ordered AlP₀.₄Sb₀.₆(100) surface in I4̄m2, no. 119, film thickness 4.2 Å / HSE12s / theoretical direct gap E_g,dir 1.769 eV
SnCaSr, (110)-cut slab, ≈11-Å-thick layer / HSE06 / theoretical direct gap E_g,dir 1.010 eV
Al₂ScYN₄(112̄0) surface in R3m, no. 160, film thickness 4.7 Å / HSE06 / theoretical direct gap E_g,dir 2.149 eV
ordered Ga₀.₄Al₀.₆P(100) surface in C2, no. 5, film thickness 8.6 Å / GW (G0W0@r2SCAN) / theoretical direct gap E_g,dir 1.894 eV
BaAgBi in P4/nmm, (100) surface, 7.5 Å film / HSE06 / theoretical direct gap E_g,dir 0.580 eV
K2HgCl4 in C2/m, (001) surface, 13.8 Å film / HSEsol / theoretical direct gap E_g,dir 4.150 eV
In₂AgSbTe₂ in Cmc2₁, no. 36 / HISS / theoretical direct gap E_g,dir 0.714 eV
CuAgCs₂Br₆(100) surface in I4/mmm, no. 139, film thickness 7.4 Å / r2SCAN / theoretical direct gap E_g,dir 0.807 eV
SrO2 in Cmcm, (100) surface, 7.7 Å film / HSE12 / theoretical direct gap E_g,dir 4.380 eV
GaBNP(112̄0) surface in P3m1, no. 156, film thickness 7.9 Å / HSE06 / theoretical direct gap E_g,dir 2.182 eV
AgScTe₂O₈(010) surface in Cmmm, no. 65, film thickness 10.7 Å / HSE03 / theoretical direct gap E_g,dir 0.886 eV
ordered PbSe₀.₈Te₀.₂ in I4/mmm, no. 139 / HSE06 / theoretical direct gap E_g,dir 0.672 eV